BaMnFeP2 (I-4m2) by DFT-PBEsol (remark: doubtful) → density of states within about 0.4 eV of the Fermi level 0.846 states/eV per atom, spin polarisation near the Fermi level -35.09 %
CdMgZn2Te4 (I-4) by PET-OMat-S (machine-learned potential) → bulk modulus 38 GPa
NbAl2C2 (R-3m) by RPA@r2SCAN → energy of formation -0.26 eV/atom
RhCu5 (R32) by hybrid DFT (HSE06) → computed band gap 0.00 eV
PbAs2S4 (R-3m) by sX-LDA → computed smallest direct gap 1.102 eV
RhLiCu4 (F-43m) by HISS → bulk modulus 114 GPa
WCl6 (R-3), at 4 GPa by revM11 → computed smallest direct gap 7.213 eV
MoW3Ir2Ni2 (Fmm2) by DFT (r2SCAN) → volume 14.0 Å³/atom